Simulation summary

Crystal, Space group, System, Method, Remark, Conduction band minimum below the vacuum level [eV], observed
zinc-blende SnC, F-43m, "(110) surface, 8.9 Å film, hydrogen-capped", rSCAN, -, 2.6, -
Bi₃SbSe₃Te₃, Pm, "isolated sheet, 2-layer stack", PBE+D3(BJ), doubtful, 5.0, -
CdZn₂Te₃(11-20), P3m1, 4.3 Å slab, PBE+D3, -, 3.0, -
BaS, -, "(110) film, about 11 Å thick, with Ca for the outermost Ba", GGA-PBE, -, 3.1, -
ordered InSe₀.₅S₀.₅, -, isolated sheet, revTPSS, doubtful, 4.2, -
antimony telluride, R-3m, "isolated sheet, 3-layer stack", r²SCAN, -, 4.3, -
Ga₃PAs₂(10-10), P6₃mc, 10.2 Å slab, GGA-PBEsol, -, 4.0, -
zinc-blende copper(I) chloride(1 1 0), -, 11.2 Å slab, r²SCAN, -, 3.7, -
GeSc₂SeTe₃(1 0 0), Imm2, 5.7 Å slab, PW91, -, 4.1, -
In₂AlAs₂Sb(0 1 0), Imm2, 4.3 Å slab, GGA-PBEsol, -, 3.8, -
copper indium oxide(11-20), R3m, 7.0 Å slab, GGA-PBE, -, 4.6, -
LiNbO3-type lithium tantalate(11-20), -, 10.3 Å slab, HSE06@PBE, -, 2.7, -
wurtzite aluminum arsenide(10-10), P6₃mc, 10.4 Å slab, GGA-PBE, -, 3.8, AlAs (F-43m): electron affinity 3.5 eV (approximate value)
ordered Mg₀.₅Cd₀.₅Te(11-20), R3m, 6.9 Å slab, HSE, -, 3.3, -
AgP2BiSe6, R-3, "sheet, 2 layers", r2SCAN+rVV10, -, 4.0, -
behierite (BTaO₄), -, "(1 1 0) face, 6.6 Å slab", GGA-PBEsol, -, 4.7, -